Computed values

r²SCAN+D3(BJ) predicts that MoWSSe$_{3}$ (Pm) has a shortest bond length from Mo to its first coordination sphere of 2.410 angstrom and a distance from molybdenum to the furthest atom in its first coordination sphere of 2.538 angstrom.
r²SCAN predicts that MoWO$_{6}$ (molybdenum tungsten oxide) (P4mm) (under biaxial strain of -3% in the (001) plane, other dimensions fixed) (remark: doubtful: two programs disagree under PBEsol) has a shortest bond length from Mo to its first coordination sphere of 1.701 angstrom.